At the r2SCAN ΔSCF level, W_Hf-Ba_Hf in monoclinic HfO2 (charge 0, atom: Ba with 8 O at 2.37 to 3.26 Å, part of the defect) (remark: such values missed their lab check, which had only other elements) shows a Ba 3d core-level binding energy shift relative to substitutional Ba on the Hf site in charge state -2 of 0.67 eV, a Ba 3d BE shift due to initial-state effects, relative to the Ba-on-Hf defect at q = -2 of 0.67 eV and a final-state contribution to the Ba 3d core-level shift relative to Ba on the Hf site in charge state -2 of 0.00 eV.